First-principles data

formula, symmetry, system, method, remark, surface energy [J/m²]
Zr2ZnN (zirconium zinc nitride), R-3m, "(11-20)-oriented surface, film thickness 9.8 Å", r²SCAN+SOC, doubtful: it includes the strain energy of another functional's geometry, 1.90
Ti-In compound Ti8In, I4/mmm, "(001)-oriented surface, film thickness 7.8 Å", SG4, doubtful: it includes the strain energy of another functional's geometry, 1.90
Fe-Co-Ni compound FeCo2Ni2, R-3m, "(10-11)-oriented surface, film thickness 4.2 Å", DFT-PBEsol, -, 2.79
Ni-Zn compound Ni4Zn, I4/m, "(110)-oriented surface, film thickness 3.9 Å", DFT-PBEsol, -, 2.81
Fe-Al compound FeAl, Imma, "(001)-oriented surface, film thickness 4.1 Å", hybrid DFT (HSE06), doubtful: it includes the strain energy of another functional's geometry, 1.30
(010) double perovskite Sr2ScNbO6 surface, P2_1/c, film thickness 5.7 Å, rev-vdW-DF2, doubtful: it includes the strain energy of another functional's geometry, 1.31
NiSi, Pmmn, "(010) surface, 9.8 Å film", PET-OMat-S (machine-learned potential), -, 1.65
Hf2TiMoSi2 (hafnium titanium molybdenum silicide), P2_1/m, "(010)-oriented surface, film thickness 10.5 Å", DFT (r2SCAN), -, 2.55